DFT results

1. an O vacancy near the interface of amorphous Al2O3 on amorphous InGaZnO4, 2.0 Å into the amorphous Al2O3 from interface 2, at a site bonded to 2 Al: r2SCAN meta-GGA (remark: one site in one model; one charge is only metastable; not converged with the cell's size; a lower structure may be missing; the same calculation in HSE06 missed its lab check) Et − Ev (+2/+1), a-InGaZnO₄ 3.86 eV, Et − Ev (+2/0), a-InGaZnO₄ 2.96 eV
2. near-interfacial V_O defect with one Se atom added, a-SiO₂ on a-InGaZnO₄, model #2, 1.2 Å into the amorphous InGaZnO4 from interface 1: r2SCAN meta-GGA (remark: one site in one model; a metastable level in HSE06; the glass itself may hold the carrier; includes a wider rearrangement of the stack; the same calculation in HSE06 missed its lab check) Et − Ev (+1/0), a-InGaZnO₄ 0.41 eV